amorphous Si3N4 with one added Li atom, charge +1, Fermi level at mid-gap, mean over cells' lowest sites; r2SCAN+rVV10 on r2SCAN geometries (remark: not checked against measurements; a learned potential made the glass; the guest binds to a flaw of the glass in some cells; the glass settled further in some cells); dissolution energy relative to bulk Li: -1.51 eV; E_sol (ref. free Li atom): -3.13 eV
TiN [Fm-3m], chlorine trapped by the nitrogen vacancy, Cl next to 6 Ti and 12 N, including the vacancy's formation, Cl taken from Cl2 gas, removed N referred to the pure element; RPBE on rescaled r2SCAN geometries (remark: not checked against measurements); energy of solution ΔE_sol (ZPE not included): 4.06 eV; solution energy E_sol with r²SCAN ZPE: 4.11 eV
extra Li atom in PSG with P:Si = 1:8, charge +1, Fermi level at mid-gap, mean over cells' lowest sites; HSE06 on r2SCAN geometries (remark: not checked against measurements; the glass is a bond-switching model); E_sol (ref. free Li atom): -3.81 eV
HfN [Fm-3m], F at an interstitial site, most stable site, F next to 4 Hf and 4 N, F taken from HF with release of H2; PBEsol on rescaled r2SCAN geometries (remark: not checked against measurements); energy of solution ΔE_sol (ZPE not included): 3.36 eV; solution energy E_sol with r²SCAN ZPE: 3.35 eV
W [Im-3m], Cl at an interstitial site, most stable site, Cl next to 4 W, Cl taken from Cl2 gas; PBEsol on rescaled r2SCAN geometries (remark: not checked against measurements); energy of solution ΔE_sol (ZPE not included): 7.78 eV; solution energy E_sol with r²SCAN ZPE: 7.85 eV
Mo [Im-3m], interstitial P, most stable site, P next to 6 Mo, P taken from P2 gas; r2SCAN+rVV10 on rescaled r2SCAN geometries (remark: not checked against measurements); energy of solution ΔE_sol (ZPE not included): 2.85 eV; solution energy E_sol with r²SCAN ZPE: 2.91 eV
Si36F8O68 model of FSG (SiOF) containing 7 atom % F, one Ar atom, at one cell's lowest site, centred 3.13 Å from the nearest atom of the undisturbed glass, closest contact Ar to O 3.19 Å; rev-vdW-DF2 on r2SCAN+rVV10 geometries (remark: not checked against measurements; the glass is a bond-switching model); incorporation energy E_inc (free-gas reference, negative means bound): -0.22 eV
AlN (amorphous), one H2 molecule, at one cell's lowest site, centred 2.04 Å from the nearest atom of the undisturbed glass, closest contact H to N 2.19 Å; r2SCAN on r2SCAN+rVV10 geometries (remark: not checked against measurements; a learned potential made the glass; bonds of the glass change; for the intact gas, which may also react with the glass); incorporation energy E_inc (free-gas reference, negative means bound): 0.42 eV
ZrSiO4 (amorphous), one He atom, at one cell's lowest site, centred 2.53 Å from the nearest atom of the undisturbed glass, closest contact He to O 2.56 Å; r2SCAN on r2SCAN+rVV10 geometries (remark: not checked against measurements; a learned potential made the glass); incorporation energy E_inc (free-gas reference, negative means bound): 0.09 eV
CH2-bridged OSG (SiCOH) with CH2 at 25% of the bridging sites (modeled as Si32C16O48H32), one He atom, at one cell's lowest site, centred 2.79 Å from the nearest atom of the undisturbed glass, closest contact He to H 2.80 Å; r2SCAN on r2SCAN+rVV10 geometries (remark: not checked against measurements; the glass is a bond-switching model); incorporation energy E_inc (free-gas reference, negative means bound): 0.00 eV
Mo2C [Pbcn], W at an interstitial site; r2SCAN (remark: not checked against measurements; it pushes an atom of Mo off its site); dissolution energy of W, referenced to bulk W: 6.04 eV
OSG (SiCOH) with one methyl group per three Si atoms (modeled as Si30C10O55H30), one Kr atom, at one cell's lowest site, centred 2.65 Å from the nearest atom of the undisturbed glass, closest contact Kr to H 2.87 Å; PBE0-D3(BJ) on r2SCAN+rVV10 geometries (remark: not checked against measurements; the glass is a bond-switching model); incorporation energy E_inc (free-gas reference, negative means bound): -0.25 eV
a-SiCN:H with 39 at.% H (modeled as Si36N22C28H54), one Ne atom, at one cell's lowest site, centred 2.33 Å from the nearest atom of the undisturbed glass, closest contact Ne to H 2.34 Å; PBE0-D3(BJ) on r2SCAN+rVV10 geometries (remark: not checked against measurements; the glass is a bond-switching model); incorporation energy E_inc (free-gas reference, negative means bound): -0.07 eV
CuAl2 [I4/mcm], Si on Al's site, rich limits set by the pure elements or spontaneous vacancies, ignoring other compounds; RPBE on r2SCAN geometries (remark: not checked against measurements); solution energy of Si under Cu-rich conditions, relative to bulk Si: 0.19 eV; solution energy of Si under Al-rich conditions, relative to bulk Si: 0.42 eV
AuAl2 [Fm-3m], interstitial F, most stable site, F next to 2 Al, F taken from HF with release of H2; r2SCAN (remark: not checked against measurements); energy of solution ΔE_sol (ZPE not included): 0.83 eV; zero-point-corrected energy of solution ΔE_sol: 0.77 eV
NiAl [Pm-3m], F at an interstitial site, most stable site, F next to 2 Al and 2 Ni, F taken from F2 gas; r2SCAN (remark: not checked against measurements); energy of solution ΔE_sol (ZPE not included): 0.12 eV; zero-point-corrected energy of solution ΔE_sol: 0.15 eV
an extra Ru atom in amorphous AlN, charge 0, mean over cells' lowest sites; DD-PBE0 on r2SCAN geometries (remark: not checked against measurements; a learned potential made the glass); E_sol (ref. free Ru atom): -2.97 eV
borosilicate glass with four B for every 15 Si, containing one interstitial Ru atom, charge +1, Fermi level at mid-gap, mean over cells' lowest sites; HSE06 on r2SCAN geometries (remark: not checked against measurements; the glass is a bond-switching model); E_sol (ref. free Ru atom): -1.34 eV
a-SiO2 (1 OH : 6 Si) with a single Ru interstitial, charge +1, Fermi level at mid-gap, mean over cells' lowest sites; HSE06 on r2SCAN geometries (remark: not checked against measurements; the glass is a bond-switching model); E_sol (ref. free Ru atom): -1.95 eV
W2C [P-31m], Ag-for-C substitution, the lowest of the inequivalent sites; optB86b-vdW on r2SCAN geometries (remark: not checked against measurements); E_sol(Ag), μ_Ag = E_bulk(Ag), μC = E(diamond): 6.02 eV
a-SiO2 with OH:Si = 1:6 (Si36O75H6 cell), one Ne atom, at one cell's lowest site, centred 3.27 Å from the nearest atom of the undisturbed glass, closest contact Ne to O 3.27 Å; r2SCAN on r2SCAN+rVV10 geometries (remark: not checked against measurements; the glass is a bond-switching model); incorporation energy E_inc (free-gas reference, negative means bound): -0.07 eV
amorphous Hf2Si2O5N2 with one added Ru atom, charge +1, Fermi level at mid-gap, mean over cells' lowest sites; r2SCAN+rVV10 on r2SCAN geometries (remark: not checked against measurements; a learned potential made the glass); dissolution energy relative to bulk Ru: 2.63 eV; E_sol (ref. free Ru atom): -4.04 eV
RuSi [Pm-3m], boron trapped by the silicon vacancy, B next to 4 Ru and 1 Si, including the vacancy's formation, B taken from α-rhombohedral B, removed Si referred to the pure element; PBEsol on rescaled r2SCAN geometries (remark: not checked against measurements); energy of solution ΔE_sol (ZPE not included): 1.90 eV
an extra Sr atom in organosilicate glass (SiCOH) with CH2 as a quarter of its bridges, charge +1, Fermi level at mid-gap, mean over cells' lowest sites; r2SCAN (remark: not checked against measurements; the glass is a bond-switching model); dissolution energy relative to bulk Sr: -0.20 eV; E_sol (ref. free Sr atom): -2.03 eV
TaSi2 [P6222], Mn-for-Ta substitution, rich limits set by the pure elements or spontaneous vacancies, ignoring other compounds; PBEsol on r2SCAN geometries (remark: not checked against measurements); solution energy of Mn under Ta-rich conditions, relative to bulk Mn: 1.28 eV; solution energy of Mn under Si-rich conditions, relative to bulk Mn: -0.47 eV
amorphous Y2O3 with one added Al atom, charge +3, Fermi level at mid-gap, mean over cells' lowest sites; HSE06 on r2SCAN geometries (remark: not checked against measurements; a learned potential made the glass; the glass settled further in some cells); E_sol (ref. free Al atom): -7.56 eV
an extra Mo atom in amorphous GeO2, charge +2, Fermi level at mid-gap, mean over cells' lowest sites; PBEsol on r2SCAN geometries (remark: not checked against measurements; a learned potential made the glass); dissolution energy relative to bulk Mo: -0.56 eV; E_sol (ref. free Mo atom): -7.68 eV
amorphous HfSiO4 with one added Cu atom, charge -1, Fermi level at mid-gap, mean over cells' lowest sites; DD-PBE0 on r2SCAN geometries (remark: not checked against measurements; a learned potential made the glass); E_sol (ref. free Cu atom): 0.51 eV
amorphous TiO2 with one added Zn atom, charge +2, Fermi level at mid-gap, mean over cells' lowest sites; DD-PBE0 on r2SCAN geometries (remark: not checked against measurements; a learned potential made the glass); E_sol (ref. free Zn atom): -3.88 eV
Cu [Fm-3m], Ti substitutional; optB86b-vdW on r2SCAN geometries (remark: not checked against measurements); dissolution energy of Ti, referenced to bulk Ti: 0.13 eV
an extra Zr atom in amorphous Ti37Al27C36, relaxed from the largest voids, mean over sites; RPBE on r2SCAN geometries (remark: not checked against measurements; a learned potential made the glass; the glass settled further at some sites); dissolution energy relative to bulk Zr: -0.74 eV
nickel interstitial in hydrogenated silicon nitride glass (SiN:H), 20 at.% hydrogen, charge 0, mean over cells' lowest sites; DD-PBE0 on r2SCAN geometries (remark: not checked against measurements; the glass is a bond-switching model; the glass settled further in some cells); E_sol (ref. free Ni atom): -2.14 eV